{"compound": "low-cristobalite SiO2(101) (single-silanol coverage: 4.9 nm⁻²)", "system": "band of the bend of CH bonded to two C and Ir (mixed with the rock of CH2 bonded to two C; the 8th highest in wavenumber of 8 such; one mode per cell) at the reacting site after the step O-H* + Ir(EtCp)(cod) → O-Ir(cod)* + EtCpH (cod = 1,5-cyclooctadiene), 1.6 nm² per periodic cell", "method": "rev-vdW-DF2", "remark": "such values missed their lab check in r2SCAN+rVV10; the product may have lower forms", "harmonic wavenumber [cm-1]": 810}